DFT results

compound	method	remark	complex binding energy for neutral defects (positive means attraction) [eV]
W-site Nb next to a Se-site P in an unsupported 2H-WSe2 monolayer	r2SCAN+rVV10	depends on the cell's size; not checked against measurements	-0.05